r²SCAN on HSE06 geometries run on wurtzite GaN in P63mc, B on Ga's site next to interstitial N, charge +1, spin 1, about Cs symmetry, nucleus: Ga with 4 N at 1.93 to 1.96 Å, 4.27 Å from the atom with the most spin, mean of 2 alike finished: ⁶⁹Ga nuclear quadrupole coupling eQV_zz/h = 6.86 MHz, net unpaired spin inside the atomic Voronoi polyhedron = 0.008 electrons